1. trigonal Pt₂In₃ (No. 164), substitutional silver on the platinum site, 5.56% Ag: DFT-PBEsol density of electronic states g(E) within roughly 0.4 eV on either side of the Fermi level 0.244 states/eV per atom
2. tetragonal Pd₅AgSi (No. 123), substitutional nickel on the palladium site (12-fold site), 1 in 20: TM density of electronic states g(E) within roughly 0.4 eV on either side of the Fermi level 0.688 states/eV per atom
3. orthorhombic ScNi₄Ga (No. 65), neutral scandium vacancy defect, 36-atom cell: r2SCAN+rVV10 density of electronic states g(E) within roughly 0.4 eV on either side of the Fermi level 0.738 states/eV per atom
4. Mn3FeSi4 (R3): HISS density of electronic states g(E) within roughly 0.4 eV on either side of the Fermi level 0.297 states/eV per atom, spin polarization ratio near the Fermi energy -21.08 %, largest local magnetic moment (spin contribution) 3.280 μB
5. Mn3GaN (R-3m), O substituting for N, 1 in 7: DFT-r2SCAN density of electronic states g(E) within roughly 0.4 eV on either side of the Fermi level 0.572 states/eV per atom, spin polarization ratio near the Fermi energy -30.11 %, net spin magnetisation per cell 75.63 μB, largest local magnetic moment (spin contribution) 3.478 μB
6. Ta2Nb2CrC5 (R-3m), Hf substituting for Ta, 1 in 8: r2SCAN+rVV10 density of electronic states g(E) within roughly 0.4 eV on either side of the Fermi level 0.281 states/eV per atom, spin polarization ratio near the Fermi energy 1.02 %, net spin magnetisation per cell 9.028 μB, largest local magnetic moment (spin contribution) 2.287 μB
7. orthorhombic Zr₄V₄RuNi₃ (No. 38): DFT-r2SCAN density of electronic states g(E) within roughly 0.4 eV on either side of the Fermi level 1.054 states/eV per atom
8. Zr2Se3Te (Cc): DFT (LDA) density of electronic states g(E) within roughly 0.4 eV on either side of the Fermi level 0.170 states/eV per atom
9. Ca3LaY3Te8 (R-3m): DFT-r2SCAN density of electronic states g(E) within roughly 0.4 eV on either side of the Fermi level 0.328 states/eV per atom
10. alpha-Ti₃C₂Si, substitutional lithium on the titanium site (6-fold site), 5.56% Li: DFT (LDA) density of electronic states g(E) within roughly 0.4 eV on either side of the Fermi level 0.312 states/eV per atom
11. monoclinic HfTaSb₂ (No. 4): DFT-HSE06 density of electronic states g(E) within roughly 0.4 eV on either side of the Fermi level 0.384 states/eV per atom, modulus of rigidity (Hill average) 68.61 GPa, E_Hill 177.0 GPa, highest zone-center phonon frequency of the computed cell 210.9 cm⁻¹, Hill-averaged Poisson ratio 0.290, longitudinal sound speed in the polycrystalline material 4.381 km s⁻¹
12. LaScTiIr2 (I-4m2), Lu substituting for Sc, 1 in 5: r2SCAN+SOC density of electronic states g(E) within roughly 0.4 eV on either side of the Fermi level 0.815 states/eV per atom
13. tetragonal CaAgAl₆ (No. 123), substitutional gallium on the aluminum site (4-fold site), 1 in 24: DFT-r2SCAN density of electronic states g(E) within roughly 0.4 eV on either side of the Fermi level 0.233 states/eV per atom
14. Cu17In2 (R-3m), Pd substituting for Cu (14-fold site), 1 in 34: DFT-PBEsol density of electronic states g(E) within roughly 0.4 eV on either side of the Fermi level 0.348 states/eV per atom
15. orthorhombic MgZr₂N₃ (No. 62): DFT-r2SCAN density of electronic states g(E) within roughly 0.4 eV on either side of the Fermi level 0.164 states/eV per atom
16. Ti3VGe4Si4 (C2): HSE12 density of electronic states g(E) within roughly 0.4 eV on either side of the Fermi level 0.218 states/eV per atom
17. orthorhombic TaNb₂Ru₅ (No. 55): HISS density of electronic states g(E) within roughly 0.4 eV on either side of the Fermi level 0.276 states/eV per atom
18. hexagonal Y₆GaBi₂ (No. 189), neutral yttrium vacancy defect (12-fold site), 27-atom cell: DFT-HSE06 density of electronic states g(E) within roughly 0.4 eV on either side of the Fermi level 0.857 states/eV per atom
19. hexagonal LaYSc₆ (No. 187), substitutional zirconium on the scandium site (site 2 of 2), 5.56% Zr: DFT-HSE06 density of electronic states g(E) within roughly 0.4 eV on either side of the Fermi level 1.275 states/eV per atom
20. monoclinic Fe₆Ga₂Al (No. 12), neutral aluminum-on-iron antisite (next to 1 Al, 9 Fe and 4 Ga), 27-atom cell: DFT-r2SCAN density of electronic states g(E) within roughly 0.4 eV on either side of the Fermi level 0.410 states/eV per atom, spin polarization ratio near the Fermi energy -35.94 %, net spin magnetisation per cell 42 μB, largest local magnetic moment (spin contribution) 2.737 μB
21. tetragonal Ti₆ZnGa (No. 123), neutral zinc-on-titanium antisite (next to 4 Ga and 8 Ti), 32-atom cell: DFT-PBEsol density of electronic states g(E) within roughly 0.4 eV on either side of the Fermi level 1.114 states/eV per atom
22. rhombohedral Zr₂V₃Ir (No. 166), substitutional manganese on the vanadium site, 1 in 12: TM (remark: doubtful: the average over energy may be far from the value at the Fermi level itself, and can even change the other way) density of electronic states g(E) within roughly 0.4 eV on either side of the Fermi level 0.852 states/eV per atom
23. Ti2Ta2AlC3 (P3m1), O substituting for C (site 4 of 6), 16.7% O: DFT-PBEsol density of electronic states g(E) within roughly 0.4 eV on either side of the Fermi level 0.349 states/eV per atom
24. orthorhombic PdAu₄Al (No. 38), substitutional cadmium on the palladium site, 1 in 6: r2SCAN-L density of electronic states g(E) within roughly 0.4 eV on either side of the Fermi level 0.339 states/eV per atom
25. tetragonal Ca₄PtBiO (No. 107), substitutional nitrogen on the oxygen site, 1 in 5: optB88-vdW density of electronic states g(E) within roughly 0.4 eV on either side of the Fermi level 0.321 states/eV per atom
26. tetragonal Sr₂Rh₄AgSb₃ (No. 115): optB88-vdW density of electronic states g(E) within roughly 0.4 eV on either side of the Fermi level 0.662 states/eV per atom
27. monoclinic MgTi₅N₆ (No. 12): HSE12s density of electronic states g(E) within roughly 0.4 eV on either side of the Fermi level 0.262 states/eV per atom
28. orthorhombic VRuFePt (No. 47): r2SCAN+rVV10 (remark: doubtful) density of electronic states g(E) within roughly 0.4 eV on either side of the Fermi level 0.743 states/eV per atom, spin polarization ratio near the Fermi energy -43.53 %, largest local magnetic moment (spin contribution) 3.135 μB
29. famatinite Cu₃SbS₄, substitutional cadmium on the antimony site, 1 in 4: optB88-vdW density of electronic states g(E) within roughly 0.4 eV on either side of the Fermi level 0.466 states/eV per atom
30. TiCu7Al5 (C2), neutral Al vacancy (next to 5 Al, 8 Cu and 1 Ti), 26-atom cell: HISS density of electronic states g(E) within roughly 0.4 eV on either side of the Fermi level 0.291 states/eV per atom
31. CsCl-type PdAl, substitutional tantalum on the palladium site, 1 in 16: BLYP density of electronic states g(E) within roughly 0.4 eV on either side of the Fermi level 0.346 states/eV per atom
32. HfZr3P4 (P3m1), neutral P vacancy (site 2 of 4), 32-atom cell: r2SCAN+D3(BJ) density of electronic states g(E) within roughly 0.4 eV on either side of the Fermi level 0.346 states/eV per atom